Calculations on CuInC₂O₆ in R-3 with GGA-PBE yield a formation energy per atom of -1.22 eV atom⁻¹.